First-principles data

Q: What does RPBE//rev-vdW-DF2 give for *IrF5 → *IrF4 + *F over Ir(211)?
A: The activation energy from the adsorbed reactant is 0.16 eV.